Relaxed structures from a DFT study of Si on C's site at the C core of the basal 90° Shockley partial in SiC (P63mc)

They can include metastable forms and reference structures, such as a clean host or a free molecule. Learned potentials proposed many of the starting structures, and made any amorphous part.

The defect in the dipole's cell (C447Si449, charge -1, net moment 1 μB), relaxed in r2SCAN:
896
Lattice="19.5304 -20.1947 -1.4829 17.7455 20.1947 1.5496 0 0 12.3107" pbc="T T T"
C 6.989 -2.994 -0.067
Si 5.313 -2.257 -0.085
C 19.104 -17.969 -0.023
Si 20.9 -17.345 -0.024
C 15.692 -15.425 -0.005
C 20.985 -15.45 -0.004
Si 17.463 -14.802 -0.001
Si 22.776 -14.824 0.002
C 17.501 -12.908 0.017
C 22.816 -12.919 0.025
Si 15.737 -12.279 0.018
Si 21.042 -12.285 0.023
Si 26.388 -12.306 0.047
C 10.429 -10.423 0.024
C 15.738 -10.398 0.034
C 21.053 -10.39 0.04
Si 13.964 -9.785 0.034
Si 19.273 -9.759 0.04
Si 24.619 -9.742 0.048
C 8.646 -7.959 0.005
Si 10.421 -7.368 0.036
C 31.813 -5.314 0.033
Si 6.925 -4.863 -0.027
Si 28.179 -4.562 0.04
C 33.738 -2.811 0.004
C 28.17 -2.593 0.014
Si 31.968 -2.145 -0.006
C 26.399 -10.39 0.051
C 13.943 -7.906 0.05
C 19.25 -7.863 0.056
C 24.616 -7.827 0.06
C 29.973 -7.818 0.052
Si 15.697 -7.261 0.057
Si 21.023 -7.228 0.061
Si 26.4 -7.169 0.062
C 10.412 -5.52 0.06
C 15.645 -5.376 0.079
C 20.967 -5.338 0.078
C 26.384 -5.251 0.073
Si 12.134 -4.822 0.077
Si 17.393 -4.728 0.083
Si 22.738 -4.689 0.084
C 12.073 -2.93 0.12
C 17.279 -2.835 0.104
C 22.618 -2.799 0.106
Si 10.305 -2.404 0.148
Si 15.487 -2.218 0.116
Si 20.794 -2.185 0.103
Si 26.217 -2.063 0.111
C 20.57 -0.303 0.117
Si 18.772 0.323 0.114
C 15.282 -0.332 0.152
C 25.814 -0.222 0.235
Si 13.471 0.286 0.204
Si 24.039 0.364 0.155
C 9.881 -0.58 0.534
C 8.288 -0.554 1.129
Si 7.878 -2.396 1.45
C 2.908 -0.318 1.434
C 29.641 -0.19 1.376
Si 4.724 0.294 1.396
C 4.93 2.187 1.446
Si 18.243 -17.333 1.518
C 23.656 -15.467 1.539
C 18.33 -15.44 1.535
Si 14.833 -14.78 1.537
Si 20.11 -14.811 1.538
Si 7.765 -7.359 1.538
C 7.775 -5.504 1.522
C 4.423 -2.881 1.461
C 31.002 -2.757 1.544
Si 2.702 -2.215 1.463
Si 34.668 -2.183 1.538
Si 29.21 -2.036 1.522
C 34.883 -0.291 1.51
Si 36.68 0.333 1.516
Si 31.415 0.384 1.465
C 31.591 2.275 1.516
Si 6.771 2.776 1.453
Si 33.359 2.88 1.526
Si 28.167 3.01 1.535
C 6.818 4.684 1.502
C 28.18 4.864 1.549
Si 29.949 5.444 1.548
Si 10.43 10.448 1.543
C 15.799 12.312 1.533
C 21.096 12.28 1.536
Si 17.583 12.933 1.53
Si 22.868 12.88 1.536
Si 12.241 12.981 1.531
C 17.642 14.825 1.511
C 22.9 14.756 1.515
Si 14.097 15.489 1.51
Si 19.431 15.451 1.506
C 19.55 17.348 1.478
Si 17.806 17.996 1.48
C 14.859 -12.896 1.554
C 20.153 -12.912 1.558
C 25.488 -12.939 1.58
Si 13.092 -12.279 1.555
Si 18.384 -12.283 1.559
Si 23.712 -12.29 1.57
C 13.089 -10.411 1.569
C 18.39 -10.394 1.575
C 23.725 -10.386 1.583
Si 11.314 -9.815 1.566
Si 16.614 -9.766 1.576
Si 21.942 -9.752 1.582
Si 27.291 -9.738 1.593
C 11.303 -7.953 1.574
C 16.589 -7.876 1.593
C 21.928 -7.849 1.597
C 27.296 -7.813 1.598
Si 13.053 -7.302 1.588
Si 18.353 -7.242 1.598
Si 23.707 -7.204 1.602
Si 29.079 -7.16 1.59
C 13.017 -5.425 1.612
C 18.295 -5.355 1.617
C 23.665 -5.309 1.617
C 29.092 -5.229 1.58
Si 9.537 -4.925 1.597
Si 14.751 -4.752 1.621
Si 20.055 -4.712 1.621
Si 30.924 -4.653 1.57
Si 25.445 -4.638 1.62
C 19.934 -2.821 1.64
C 25.348 -2.745 1.648
Si 18.13 -2.2 1.643
Si 23.486 -2.152 1.648
C 15.945 2.206 1.643
C 21.248 2.229 1.63
C 26.43 2.385 1.623
Si 12.309 2.777 1.644
Si 17.708 2.84 1.63
Si 22.991 2.872 1.628
C 12.239 4.68 1.6
C 17.618 4.729 1.604
C 22.922 4.758 1.601
Si 8.623 5.301 1.564
Si 14.024 5.338 1.598
Si 19.384 5.365 1.599
Si 24.668 5.422 1.591
C 8.635 7.23 1.556
C 13.993 7.246 1.576
C 19.341 7.259 1.579
C 24.643 7.295 1.576
C 29.955 7.316 1.564
Si 12.205 7.873 1.568
Si 17.562 7.882 1.575
Si 22.871 7.888 1.576
Si 28.18 7.912 1.566
C 12.207 9.785 1.551
C 17.551 9.773 1.556
C 22.855 9.761 1.561
Si 15.777 10.412 1.551
Si 21.088 10.393 1.555
Si 26.397 10.371 1.565
C 9.547 -3.095 1.659
C 14.649 -2.858 1.65
Si 12.865 -2.259 1.67
C 17.928 -0.315 1.659
C 23.204 -0.279 1.685
Si 16.124 0.312 1.677
Si 21.416 0.337 1.658
C 10.513 2.092 1.657
C 12.587 -0.372 1.757
Si 26.633 0.528 1.811
Si 10.708 0.19 1.935
Si 7.482 0.206 2.768
C 5.608 -0.361 2.892
Si 28.818 0.539 2.885
Si 6.93 -4.859 3.046
C 7.003 -2.985 3
Si 5.324 -2.256 2.984
C 32.247 -0.262 3.014
Si 2.06 0.322 2.977
Si 34.035 0.349 3.045
C 7.683 2.108 2.979
C 2.238 2.215 2.995
Si 4.051 2.83 2.99
Si 5.928 5.339 3.041
C 20.284 14.804 3.05
Si 22.063 15.417 3.047
Si 16.776 15.467 3.046
C 16.894 17.363 3.024
C 19.103 -17.968 3.055
Si 20.898 -17.343 3.053
C 15.692 -15.425 3.073
C 20.984 -15.448 3.074
Si 17.463 -14.802 3.077
Si 22.775 -14.823 3.08
C 17.501 -12.908 3.095
C 22.815 -12.918 3.103
Si 15.737 -12.279 3.096
Si 21.042 -12.284 3.101
Si 26.388 -12.305 3.124
C 10.429 -10.424 3.1
C 15.737 -10.398 3.111
C 21.053 -10.389 3.117
C 26.399 -10.389 3.129
Si 13.964 -9.784 3.11
Si 19.273 -9.759 3.118
Si 24.619 -9.741 3.126
C 8.648 -7.96 3.082
C 13.942 -7.903 3.124
C 19.251 -7.863 3.134
C 24.616 -7.827 3.138
C 29.973 -7.818 3.13
Si 10.42 -7.366 3.111
Si 15.697 -7.26 3.133
Si 21.023 -7.229 3.139
Si 26.399 -7.169 3.14
C 10.411 -5.515 3.132
C 31.813 -5.314 3.111
Si 28.179 -4.562 3.118
C 33.737 -2.811 3.082
C 28.17 -2.593 3.092
Si 31.967 -2.145 3.072
C 34.208 2.24 3.063
C 29.01 2.395 3.057
Si 9.543 2.702 3.14
Si 30.766 2.937 3.061
C 9.527 4.637 3.118
C 14.939 4.715 3.142
C 20.278 4.738 3.142
C 25.547 4.826 3.131
C 30.815 4.814 3.083
Si 11.321 5.306 3.129
Si 16.714 5.357 3.138
Si 22.035 5.378 3.137
Si 27.302 5.457 3.096
C 11.311 7.229 3.109
C 16.673 7.255 3.117
C 21.997 7.265 3.118
C 27.295 7.32 3.103
Si 9.531 7.877 3.094
Si 14.887 7.878 3.111
Si 20.222 7.882 3.115
Si 25.521 7.904 3.111
C 9.538 9.797 3.083
C 14.883 9.777 3.093
C 20.207 9.766 3.097
C 25.51 9.767 3.105
Si 13.106 10.424 3.087
Si 18.439 10.404 3.092
Si 23.737 10.379 3.097
C 13.126 12.333 3.072
C 18.456 12.299 3.072
C 23.737 12.253 3.08
Si 14.919 12.949 3.069
Si 20.232 12.916 3.071
C 14.975 14.843 3.051
C 15.644 -5.375 3.155
C 20.968 -5.339 3.156
C 26.384 -5.251 3.151
Si 12.136 -4.821 3.154
Si 17.393 -4.727 3.159
Si 22.738 -4.689 3.161
C 12.079 -2.932 3.199
C 17.277 -2.835 3.18
C 22.619 -2.799 3.184
Si 10.312 -2.412 3.223
Si 15.484 -2.218 3.19
Si 20.796 -2.185 3.181
Si 26.217 -2.063 3.189
C 15.263 -0.331 3.219
C 20.574 -0.303 3.195
Si 18.778 0.324 3.192
Si 24.039 0.364 3.233
C 13.252 2.176 3.192
C 18.609 2.217 3.171
C 23.864 2.257 3.171
Si 15.027 2.823 3.175
Si 20.362 2.851 3.166
Si 25.573 2.958 3.16
C 25.814 -0.222 3.313
Si 13.438 0.283 3.266
C 9.883 -0.58 3.542
C 8.299 -0.562 4.196
C 4.43 -2.878 4.534
Si 7.884 -2.399 4.524
Si 2.707 -2.215 4.537
C 2.926 -0.318 4.503
C 29.641 -0.19 4.454
Si 4.755 0.292 4.458
Si 31.415 0.384 4.543
C 4.938 2.185 4.519
Si 6.779 2.77 4.527
C 18 19.892 4.539
Si 18.243 -17.333 4.596
C 23.658 -15.467 4.615
C 18.33 -15.44 4.613
Si 14.833 -14.781 4.615
Si 20.11 -14.811 4.617
C 14.86 -12.896 4.632
C 20.153 -12.912 4.636
Si 13.092 -12.28 4.632
Si 18.384 -12.283 4.637
Si 23.713 -12.291 4.647
C 13.09 -10.412 4.645
Si 11.315 -9.819 4.64
C 11.305 -7.958 4.646
Si 7.766 -7.36 4.614
C 7.777 -5.504 4.597
Si 30.924 -4.653 4.647
C 31.002 -2.757 4.621
Si 34.666 -2.183 4.616
Si 29.209 -2.037 4.6
C 34.88 -0.291 4.587
Si 36.676 0.334 4.593
C 31.59 2.275 4.594
Si 33.359 2.88 4.604
Si 28.167 3.01 4.613
C 6.821 4.681 4.577
C 28.18 4.864 4.627
Si 8.625 5.305 4.635
Si 29.949 5.443 4.626
C 8.635 7.233 4.63
C 29.955 7.315 4.641
Si 12.206 7.875 4.644
Si 28.18 7.911 4.643
C 12.207 9.786 4.628
C 17.551 9.773 4.633
C 22.856 9.762 4.638
Si 10.43 10.448 4.621
Si 15.777 10.412 4.628
Si 21.089 10.394 4.633
Si 26.398 10.371 4.642
C 15.799 12.312 4.61
C 21.098 12.281 4.613
Si 17.583 12.933 4.608
Si 22.87 12.881 4.614
Si 12.241 12.982 4.609
C 17.641 14.824 4.589
C 22.904 14.758 4.592
Si 14.097 15.489 4.587
Si 19.43 15.451 4.584
C 19.547 17.347 4.558
Si 17.805 17.996 4.559
C 25.49 -12.94 4.656
C 18.389 -10.394 4.653
C 23.726 -10.386 4.661
Si 16.614 -9.766 4.653
Si 21.943 -9.752 4.66
Si 27.291 -9.738 4.671
C 16.589 -7.876 4.67
C 21.928 -7.849 4.675
C 27.296 -7.813 4.676
Si 13.054 -7.304 4.664
Si 18.352 -7.242 4.675
Si 23.707 -7.205 4.679
Si 29.079 -7.16 4.668
C 13.02 -5.428 4.687
C 18.295 -5.355 4.694
C 23.664 -5.309 4.695
C 29.092 -5.229 4.658
Si 9.54 -4.929 4.671
Si 14.753 -4.753 4.697
Si 20.055 -4.712 4.698
Si 25.445 -4.638 4.698
C 9.554 -3.097 4.731
C 14.652 -2.859 4.727
C 19.934 -2.821 4.717
C 25.348 -2.745 4.726
Si 12.869 -2.26 4.746
Si 18.13 -2.2 4.719
Si 23.486 -2.152 4.726
C 17.927 -0.315 4.73
Si 16.123 0.312 4.743
Si 21.416 0.337 4.737
C 10.514 2.092 4.715
C 15.947 2.206 4.716
C 21.248 2.229 4.709
C 26.43 2.385 4.7
Si 12.311 2.778 4.715
Si 17.709 2.84 4.706
Si 22.991 2.872 4.706
C 12.24 4.681 4.676
C 17.619 4.73 4.681
C 22.922 4.758 4.679
Si 14.025 5.339 4.675
Si 19.384 5.365 4.676
Si 24.668 5.422 4.668
C 13.994 7.247 4.653
C 19.341 7.259 4.656
C 24.643 7.295 4.653
Si 17.562 7.882 4.652
Si 22.871 7.888 4.653
C 12.585 -0.372 4.83
C 23.204 -0.279 4.763
Si 26.633 0.528 4.889
Si 10.704 0.188 4.955
Si 7.498 0.203 5.85
C 5.618 -0.361 5.968
Si 2.06 0.322 6.044
Si 28.818 0.539 5.963
C 19.104 -17.969 6.132
Si 20.9 -17.345 6.13
Si 6.929 -4.865 6.121
C 7.003 -2.99 6.072
Si 5.328 -2.258 6.059
Si 31.967 -2.145 6.15
C 32.247 -0.262 6.092
Si 34.035 0.349 6.123
C 7.695 2.108 6.056
C 2.239 2.215 6.069
C 34.208 2.24 6.141
C 29.01 2.395 6.135
Si 4.053 2.83 6.062
Si 30.765 2.937 6.139
Si 5.931 5.337 6.116
C 13.126 12.333 6.15
C 18.456 12.299 6.15
Si 14.919 12.949 6.146
Si 20.232 12.916 6.148
C 14.974 14.843 6.129
C 20.286 14.805 6.126
Si 22.065 15.418 6.122
Si 16.775 15.466 6.124
C 16.892 17.363 6.102
C 15.692 -15.425 6.151
C 20.985 -15.45 6.152
Si 17.463 -14.803 6.155
Si 22.777 -14.825 6.158
C 17.502 -12.908 6.173
C 22.816 -12.919 6.181
Si 15.737 -12.279 6.173
Si 21.042 -12.285 6.179
Si 26.39 -12.308 6.202
C 10.43 -10.424 6.178
C 15.738 -10.399 6.189
C 21.053 -10.39 6.195
C 26.4 -10.391 6.207
Si 13.964 -9.786 6.187
Si 19.273 -9.759 6.196
Si 24.62 -9.742 6.203
C 8.647 -7.964 6.158
C 13.943 -7.907 6.2
C 19.25 -7.863 6.212
C 24.616 -7.827 6.216
C 29.972 -7.818 6.208
Si 10.424 -7.379 6.183
Si 15.697 -7.261 6.211
Si 21.023 -7.229 6.217
Si 26.4 -7.169 6.218
C 10.419 -5.537 6.197
C 15.645 -5.376 6.232
C 20.967 -5.338 6.234
C 26.383 -5.252 6.228
C 31.812 -5.314 6.189
Si 12.139 -4.829 6.23
Si 17.394 -4.728 6.236
Si 22.738 -4.689 6.239
Si 28.179 -4.562 6.196
C 33.737 -2.811 6.16
C 28.17 -2.593 6.17
C 18.606 2.217 6.249
C 23.864 2.257 6.249
Si 9.556 2.731 6.195
Si 15.033 2.828 6.248
Si 20.36 2.85 6.244
Si 25.573 2.958 6.238
C 9.528 4.653 6.184
C 14.943 4.72 6.219
C 20.277 4.738 6.219
C 25.547 4.826 6.208
C 30.815 4.814 6.161
Si 11.326 5.315 6.204
Si 16.717 5.359 6.215
Si 22.034 5.377 6.214
Si 27.303 5.457 6.174
C 11.313 7.234 6.185
C 16.675 7.257 6.194
C 21.996 7.265 6.195
C 27.295 7.32 6.18
Si 9.531 7.876 6.171
Si 14.889 7.881 6.188
Si 20.222 7.882 6.192
Si 25.521 7.903 6.189
C 9.537 9.797 6.161
C 14.884 9.779 6.17
C 20.207 9.766 6.174
C 25.51 9.765 6.181
Si 13.106 10.424 6.165
Si 18.439 10.404 6.169
Si 23.738 10.378 6.175
C 23.738 12.252 6.157
C 12.085 -2.939 6.274
C 17.28 -2.835 6.256
C 22.618 -2.799 6.261
Si 10.321 -2.418 6.293
Si 15.489 -2.218 6.265
Si 20.794 -2.185 6.258
Si 26.217 -2.063 6.266
C 15.278 -0.331 6.286
C 20.57 -0.303 6.273
Si 13.468 0.289 6.324
Si 18.772 0.323 6.269
Si 24.038 0.364 6.311
C 13.262 2.183 6.261
C 25.814 -0.222 6.391
C 9.899 -0.577 6.579
C 8.317 -0.583 7.282
C 29.64 -0.19 7.532
Si 4.728 0.295 7.517
C 4.428 -2.881 7.606
Si 7.895 -2.418 7.594
Si 2.705 -2.215 7.611
C 2.911 -0.319 7.57
Si 31.415 0.384 7.621
C 4.936 2.185 7.591
Si 6.779 2.771 7.598
C 19.549 17.347 7.631
Si 17.805 17.996 7.634
C 18 19.892 7.61
Si 18.244 -17.333 7.673
C 23.659 -15.47 7.692
C 18.331 -15.441 7.691
Si 14.833 -14.78 7.693
Si 20.111 -14.812 7.694
C 14.859 -12.896 7.709
C 20.153 -12.912 7.714
C 25.49 -12.942 7.734
Si 13.092 -12.279 7.71
Si 18.384 -12.283 7.715
Si 23.713 -12.292 7.725
C 13.09 -10.411 7.723
C 18.389 -10.394 7.731
C 23.726 -10.387 7.738
Si 11.314 -9.817 7.721
Si 16.614 -9.766 7.731
Si 21.943 -9.752 7.738
Si 27.292 -9.739 7.749
C 11.302 -7.955 7.729
C 16.588 -7.876 7.748
Si 7.76 -7.371 7.692
Si 13.056 -7.31 7.741
Si 29.079 -7.16 7.746
C 7.768 -5.52 7.673
C 29.092 -5.23 7.736
Si 9.535 -4.974 7.727
Si 30.924 -4.653 7.725
C 31.002 -2.757 7.699
Si 34.667 -2.183 7.693
Si 29.209 -2.036 7.677
C 34.883 -0.291 7.665
Si 36.68 0.333 7.669
C 10.548 2.172 7.739
C 31.59 2.275 7.672
Si 33.359 2.88 7.682
Si 28.167 3.01 7.691
C 6.823 4.68 7.653
C 28.18 4.864 7.705
Si 8.63 5.296 7.715
Si 24.667 5.422 7.746
Si 29.949 5.443 7.704
C 8.638 7.227 7.71
C 13.999 7.254 7.731
C 19.341 7.258 7.734
C 24.643 7.295 7.731
C 29.956 7.315 7.719
Si 12.208 7.875 7.723
Si 17.562 7.883 7.73
Si 22.871 7.888 7.731
Si 28.18 7.911 7.72
C 12.208 9.786 7.706
C 17.551 9.773 7.711
C 22.855 9.76 7.715
Si 10.43 10.448 7.699
Si 15.777 10.412 7.706
Si 21.089 10.393 7.71
Si 26.397 10.368 7.719
C 15.799 12.313 7.688
C 21.097 12.28 7.69
Si 17.583 12.933 7.685
Si 22.869 12.879 7.691
Si 12.241 12.982 7.686
C 17.642 14.824 7.666
C 22.903 14.756 7.668
Si 14.097 15.489 7.665
Si 19.431 15.451 7.66
C 21.928 -7.849 7.753
C 27.296 -7.813 7.754
Si 18.352 -7.242 7.753
Si 23.707 -7.205 7.757
C 13.024 -5.439 7.761
C 18.294 -5.355 7.772
C 23.664 -5.309 7.773
Si 14.754 -4.754 7.774
Si 20.054 -4.712 7.777
Si 25.445 -4.638 7.776
C 9.546 -3.166 7.758
C 14.656 -2.858 7.802
C 19.933 -2.821 7.795
C 25.347 -2.745 7.803
Si 12.875 -2.26 7.817
Si 18.127 -2.2 7.798
Si 23.486 -2.152 7.803
C 17.921 -0.315 7.81
C 23.202 -0.279 7.84
Si 16.115 0.312 7.825
Si 21.415 0.337 7.814
C 15.941 2.207 7.795
C 21.248 2.229 7.786
C 26.43 2.385 7.778
Si 12.331 2.816 7.779
Si 17.706 2.84 7.785
Si 22.99 2.872 7.784
C 12.254 4.706 7.752
C 17.618 4.729 7.759
C 22.922 4.758 7.757
Si 14.034 5.351 7.753
Si 19.384 5.365 7.754
C 12.634 -0.361 7.878
Si 10.822 0.298 7.884
Si 26.633 0.528 7.966
Si 7.39 0.218 8.945
C 5.555 -0.363 9.027
Si 28.817 0.539 9.041
C 7.007 -2.987 9.146
Si 5.321 -2.261 9.131
Si 2.063 0.321 9.124
C 7.681 2.106 9.132
C 2.241 2.213 9.146
Si 4.055 2.826 9.14
C 19.105 -17.97 9.21
Si 20.9 -17.345 9.208
C 20.986 -15.45 9.229
C 15.692 -15.425 9.228
Si 17.463 -14.803 9.232
Si 22.777 -14.825 9.235
C 8.646 -7.962 9.238
Si 6.932 -4.864 9.198
C 33.738 -2.811 9.237
C 28.17 -2.593 9.247
Si 31.968 -2.145 9.227
C 32.248 -0.262 9.17
Si 34.036 0.348 9.2
C 34.209 2.24 9.219
C 29.01 2.395 9.213
Si 30.765 2.937 9.216
C 30.815 4.814 9.239
Si 5.932 5.336 9.193
Si 9.532 7.875 9.249
C 9.537 9.796 9.238
C 14.884 9.78 9.249
Si 13.106 10.424 9.243
Si 18.439 10.404 9.247
C 23.733 12.247 9.235
C 13.126 12.333 9.228
C 18.456 12.299 9.227
Si 14.919 12.949 9.224
Si 20.232 12.916 9.225
C 14.975 14.843 9.207
C 20.285 14.805 9.203
Si 22.065 15.417 9.198
Si 16.776 15.467 9.201
C 16.894 17.363 9.179
C 17.501 -12.908 9.25
C 22.816 -12.92 9.258
Si 15.737 -12.279 9.251
Si 21.043 -12.285 9.256
Si 26.39 -12.309 9.28
C 10.429 -10.424 9.257
C 15.737 -10.399 9.267
C 21.053 -10.39 9.273
C 26.4 -10.392 9.284
Si 13.964 -9.785 9.266
Si 19.273 -9.759 9.273
Si 24.62 -9.743 9.281
C 13.941 -7.905 9.282
C 19.25 -7.863 9.29
C 24.616 -7.827 9.293
C 29.973 -7.819 9.286
Si 10.42 -7.37 9.269
Si 15.696 -7.261 9.289
Si 21.022 -7.229 9.294
Si 26.4 -7.169 9.295
C 10.411 -5.519 9.29
C 15.643 -5.376 9.311
C 20.967 -5.338 9.312
C 26.383 -5.252 9.306
C 31.813 -5.314 9.266
Si 12.156 -4.849 9.308
Si 17.392 -4.727 9.315
Si 22.738 -4.689 9.317
Si 28.179 -4.562 9.273
C 12.114 -2.971 9.347
C 17.277 -2.834 9.336
C 22.618 -2.799 9.339
Si 10.33 -2.59 9.323
Si 15.482 -2.217 9.347
Si 20.794 -2.185 9.336
Si 26.217 -2.063 9.344
Si 18.771 0.323 9.347
C 13.245 2.189 9.344
C 18.606 2.216 9.327
C 23.864 2.257 9.327
Si 9.569 2.687 9.28
Si 15.025 2.827 9.33
Si 20.36 2.85 9.321
Si 25.573 2.958 9.315
C 9.535 4.629 9.271
C 14.942 4.72 9.298
C 20.277 4.738 9.297
C 25.547 4.826 9.286
Si 11.328 5.311 9.284
Si 16.716 5.358 9.294
Si 22.034 5.377 9.292
Si 27.302 5.457 9.252
C 11.313 7.231 9.264
C 16.675 7.257 9.272
C 21.996 7.264 9.273
C 27.295 7.32 9.258
Si 14.89 7.883 9.267
Si 20.222 7.881 9.27
Si 25.52 7.903 9.267
C 20.207 9.766 9.252
C 25.51 9.765 9.26
Si 23.736 10.376 9.253
C 15.261 -0.329 9.374
C 20.569 -0.303 9.35
Si 13.44 0.296 9.418
Si 24.038 0.364 9.389
C 25.814 -0.222 9.468
Si 9.739 -0.496 9.676
C 8.034 -0.55 10.465
C 29.641 -0.19 10.609
Si 4.731 0.29 10.62
C 4.431 -2.878 10.688
Si 7.849 -2.403 10.695
Si 2.706 -2.216 10.692
C 2.914 -0.32 10.657
C 34.883 -0.291 10.742
Si 36.68 0.333 10.748
Si 31.415 0.384 10.699
C 4.936 2.182 10.673
C 31.591 2.275 10.75
Si 6.777 2.772 10.685
C 6.822 4.681 10.732
C 17.642 14.825 10.744
C 22.904 14.759 10.746
Si 14.097 15.489 10.743
Si 19.431 15.451 10.738
C 19.55 17.348 10.709
Si 17.807 17.996 10.712
C 18.003 19.891 10.689
Si 18.244 -17.333 10.751
C 23.658 -15.469 10.77
C 18.331 -15.441 10.768
Si 14.833 -14.78 10.77
Si 20.111 -14.812 10.771
C 14.859 -12.896 10.787
C 20.153 -12.912 10.791
C 25.489 -12.941 10.812
Si 13.092 -12.279 10.788
Si 18.384 -12.283 10.792
Si 23.713 -12.291 10.802
C 13.089 -10.411 10.802
C 18.389 -10.394 10.808
C 23.726 -10.386 10.816
Si 11.313 -9.816 10.799
Si 16.614 -9.766 10.809
Si 21.943 -9.752 10.815
Si 27.291 -9.739 10.826
C 11.303 -7.954 10.808
C 16.588 -7.876 10.826
C 21.928 -7.849 10.83
C 27.296 -7.813 10.831
Si 7.762 -7.363 10.77
Si 13.055 -7.308 10.825
Si 18.352 -7.242 10.831
Si 23.707 -7.205 10.835
Si 29.079 -7.16 10.823
C 7.768 -5.508 10.755
C 18.294 -5.355 10.85
C 29.092 -5.23 10.813
Si 9.529 -4.939 10.841
Si 30.924 -4.653 10.803
C 31.002 -2.757 10.777
Si 34.668 -2.183 10.771
Si 29.21 -2.036 10.755
Si 33.36 2.88 10.759
Si 28.167 3.01 10.768
C 12.249 4.696 10.834
C 17.618 4.729 10.837
C 22.922 4.758 10.834
C 28.18 4.864 10.782
Si 8.629 5.293 10.793
Si 14.03 5.347 10.831
Si 19.384 5.365 10.832
Si 24.668 5.422 10.824
Si 29.949 5.443 10.781
C 8.638 7.225 10.787
C 13.997 7.251 10.808
C 19.341 7.258 10.812
C 24.643 7.295 10.809
C 29.956 7.315 10.797
Si 12.207 7.874 10.801
Si 17.562 7.882 10.808
Si 22.87 7.887 10.809
Si 28.18 7.912 10.799
C 12.207 9.785 10.784
C 17.551 9.773 10.789
C 22.855 9.76 10.794
Si 10.43 10.447 10.777
Si 15.777 10.413 10.785
Si 21.089 10.393 10.788
Si 26.397 10.369 10.798
C 15.799 12.313 10.766
C 21.097 12.281 10.768
Si 17.583 12.933 10.763
Si 22.868 12.881 10.769
Si 12.241 12.981 10.764
C 13.022 -5.436 10.851
C 23.664 -5.309 10.85
Si 14.753 -4.754 10.856
Si 20.054 -4.712 10.854
Si 25.445 -4.638 10.853
C 9.529 -3.11 10.9
C 14.652 -2.859 10.886
C 19.933 -2.821 10.873
C 25.347 -2.745 10.881
Si 12.867 -2.262 10.904
Si 18.127 -2.2 10.876
Si 23.486 -2.152 10.881
C 17.922 -0.315 10.888
C 23.203 -0.279 10.918
Si 16.115 0.311 10.905
Si 21.415 0.337 10.891
C 10.538 2.143 10.914
C 15.94 2.206 10.874
C 21.248 2.229 10.864
C 26.43 2.385 10.856
Si 12.323 2.8 10.882
Si 17.705 2.839 10.862
Si 22.99 2.872 10.861
C 12.641 -0.369 11.007
Si 26.633 0.528 11.043
Si 10.827 0.272 11.33
Si 7.395 0.212 12.046
Si 28.818 0.539 12.118
C 5.558 -0.358 12.156
C 32.248 -0.262 12.247
Si 2.062 0.32 12.208
C 7.672 2.111 12.22
C 2.24 2.213 12.226
Si 4.053 2.827 12.221
Si 34.037 0.348 12.278
C 34.209 2.24 12.296
C 29.01 2.395 12.291
Si 30.766 2.937 12.294
C 30.815 4.814 12.316
Si 5.93 5.338 12.272
Si 27.302 5.457 12.329
C 11.312 7.229 12.342
C 16.674 7.256 12.35
C 27.295 7.321 12.336
Si 9.531 7.874 12.327
Si 14.888 7.88 12.346
Si 20.222 7.882 12.348
Si 25.52 7.903 12.345
C 9.537 9.795 12.316
C 14.883 9.778 12.327
C 20.207 9.766 12.33
C 25.51 9.766 12.338
Si 13.106 10.423 12.32
Si 18.439 10.404 12.325
Si 23.736 10.378 12.33
C 13.126 12.333 12.305
C 18.456 12.3 12.305
C 23.735 12.251 12.313
Si 14.919 12.949 12.302
Si 20.232 12.916 12.303
C 14.975 14.843 12.284
C 20.286 14.806 12.282
Si 22.066 15.418 12.278
Si 16.776 15.467 12.279
C 16.894 17.363 12.257
C 13.258 2.179 12.431
C 18.606 2.216 12.404
C 23.864 2.257 12.404
Si 9.54 2.714 12.388
Si 15.03 2.826 12.411
Si 20.36 2.85 12.399
Si 25.573 2.958 12.393
C 9.524 4.643 12.357
C 14.941 4.718 12.376
C 20.277 4.738 12.375
C 25.547 4.826 12.364
Si 11.322 5.308 12.364
Si 16.715 5.358 12.372
Si 22.034 5.377 12.37
C 21.996 7.264 12.351
C 18.002 19.891 13.769
